DFT results

We ran AM05 on Ca2AsI(11-20) surface (R-3m) (8.7 Å thick film) and found that its electron affinity is 1.91 eV. We ran r2SCAN on Rb5CuBi2 (R-3m) and found that its effective mass of electrons is 0.16 m₀.